Calculated properties

1. α-trimanganese tetroxide, u: 3.5, double counting: following, bands: pbesol, kelvin: 600: PBEsol+DMFT at 600 K with U = 3.5 eV magnetic-ion contribution to the states at the poorer edge of the DMFT gap (0 if there is no gap or a wide band sets it) 67 %
2. hexagonal ZrMn6Si6 in P6/mmm, hexagonal: r²SCAN+DMFT at 600 K with a fixed double counting magnetic-ion contribution to the states at the poorer edge of the DMFT gap (0 if there is no gap or a wide band sets it) 0.00 %
3. monoclinic Sr2NdMn3O9 in C2/c, monoclinic: PBEsol+DMFT at 600 K (remark: 4f levels left out; 4f moments left out) magnetic-ion contribution to the states at the poorer edge of the DMFT gap (0 if there is no gap or a wide band sets it) 0.00 %, average long-lived magnetic moment of the Mn atoms from DMFT 3.24 Bohr magnetons
4. LiMn4N4 in I4/m, u: 5.8, double counting: following, bands: r2scan, kelvin: 600: r²SCAN+DMFT at 600 K with U = 5.8 eV magnetic-ion contribution to the states at the poorer edge of the DMFT gap (0 if there is no gap or a wide band sets it) 0.00 %
5. orthorhombic Hf6TcFe5 in Immm, orthorhombic: PBEsol+DMFT at 600 K with a fixed double counting magnetic-ion contribution to the states at the poorer edge of the DMFT gap (0 if there is no gap or a wide band sets it) 0.00 %
6. hexagonal ZrMn6Ga2Sn4 in P6/mmm, hexagonal, double counting: fixed, bands: r2scan, kelvin: 600: r²SCAN+DMFT at 600 K with a fixed double counting magnetic-ion contribution to the states at the poorer edge of the DMFT gap (0 if there is no gap or a wide band sets it) 0.00 %
7. orthorhombic Ti4AlN2 in Cmcm, orthorhombic: r²SCAN+DMFT at 600 K with a fixed double counting magnetic-ion contribution to the states at the poorer edge of the DMFT gap (0 if there is no gap or a wide band sets it) 0.00 %
8. NaTa3N5 in Cmcm: PBEsol+DMFT at 600 K magnetic-ion contribution to the states at the poorer edge of the DMFT gap (0 if there is no gap or a wide band sets it) 0.00 %
9. bcc Fe in Im-3m, double counting: fixed, bands: r2scan, kelvin: 600: r²SCAN+DMFT at 600 K with a fixed double counting magnetic-ion contribution to the states at the poorer edge of the DMFT gap (0 if there is no gap or a wide band sets it) 0.00 %
10. Ruddlesden-Popper Sr3Mo2O7 in I4/mmm, tetragonal, j: 0.0, double counting: following, bands: r2scan, kelvin: 600: r²SCAN+DMFT at 600 K with J = 0 eV magnetic-ion contribution to the states at the poorer edge of the DMFT gap (0 if there is no gap or a wide band sets it) 0.00 %
11. Heusler Co2MnSn, double counting: fixed, bands: pbesol, kelvin: 600: PBEsol+DMFT at 600 K with a fixed double counting magnetic-ion contribution to the states at the poorer edge of the DMFT gap (0 if there is no gap or a wide band sets it) 0.00 %, average long-lived magnetic moment of the Mn atoms from DMFT 3.51 Bohr magnetons
12. C15 HfCo2 in Fd-3m: PBEsol+DMFT at 600 K with a fixed double counting magnetic-ion contribution to the states at the poorer edge of the DMFT gap (0 if there is no gap or a wide band sets it) 0.00 %, average long-lived magnetic moment of the Co atoms from DMFT 0.29 Bohr magnetons